Calculated properties

a Si dangling bond (backed by three Si) near the interface of HfO2 on Si(001), 0.7 Å into the Si from interface 2, the lower (001) face of Si against HfO2, total charge 0, reaction: Si• + H2O → Si-OH + H by HSE06 (remark: one path at one site in one model; the molecule starts bonded to another atom; the released atom ends up bonded, not free; an end point may not be fully relaxed; the path dips below its end; not checked against measurements) => ΔE_rxn -0.34 eV
a regular In-O bond near the interface of amorphous HfO2 on amorphous In2O3, 0.5 Å into the amorphous In2O3 from interface 1, total charge 0, reaction: among the atoms of In-O + H2, a step that breaks In-O, In-O, In-O, In-O, In-O, In-O and H-H and forms In-O, In-O, In-O, In-H, In-H, In-O, In-O, In-O and O-H by HISS (remark: one path at one site in one model; may include a change elsewhere in the stack; not checked against measurements) => ΔE_rxn -0.94 eV
N dangling bond bonded to two Ga and one Al, close to the interface of Si3N4 on polar Al0.25Ga0.75N faces, 0.9 Å into the Al0.25Ga0.75N from interface 2, the N face, (000-1), of Al0.25Ga0.75N against Si3N4, total charge 0, reaction: N• + H2 → N-H + H by LC-ωPBE (remark: one path at one site in one model; the released atom ends up bonded, not free; an end point may not be fully relaxed; the path dips below its end; not checked against measurements) => ΔE_rxn -0.56 eV
SiO2 on Si(001) (model 2), Si dangling bond (backed by three Si, a centre of the Pb family) near the interface, 1.2 Å into the Si from interface 2, total charge 0, reaction: Si-H + H2O → Si-OH + H2 by HISS (remark: one path at one site in one model; not checked against measurements) => ΔE_rxn -0.24 eV
normal In-O bond near the interface of a-Al2O3 on a-InGaZnO4, 3.3 Å into the amorphous InGaZnO4 from interface 2, total charge 0, reaction: In-O + HF → In-F + H-O by r²SCAN+rVV10 (remark: one path at one site in one model; the start was held apart, and is no minimum; the start is hardly a minimum; the path dips below its start; not checked against measurements) => ΔE_rxn -0.75 eV
regular homopolar Ge-Ge bond near the GeO2/Ge(001) interface, 1.1 Å into the Ge from interface 1, total charge 0, reaction: among the atoms of Ge-Ge + NH3, a step that breaks Ge-Ge, Ge-Ge, Ge-N and N-H and forms Ge-H, Ge-N and Ge-H by HISS (remark: one path at one site in one model; not checked against measurements) => ΔE_rxn 2.79 eV
O vacancy near the HfO2/SiO2/Si0.75Ge0.25(001) interface (Si0.75Ge0.25 strained to Si), 2.6 Å into the amorphous SiO2 from interface 1, the upper (001) face of Si0.75Ge0.25 against SiO2, total charge +1, reaction: among the atoms of Si-H-Si, a step that breaks Si-H and forms O-H by r²SCAN (remark: one path at one site in one model; not checked against measurements) => ΔE_rxn 1.18 eV
interface-adjacent O vacancy for o-Hf0.5Zr0.5O2(100) on a-SiO2, 1.8 Å into the amorphous SiO2 from interface 1, total charge 0, reaction: Si-Si + a free H atom → Si• + H-Si, or a bridge of H by RPBE (remark: one path at one site in one model; an end point may not be fully relaxed; may include a change elsewhere in the stack; the path dips below its end; not checked against measurements) => ΔE_rxn -0.10 eV